Computed values

Task: estimate the MACE-MPA-0 (machine-learned potential) result for a neutral As vacancy in GaAlNAs in R3m (28-atom cell, from the pure elements).
Answer: E_f 0.12 eV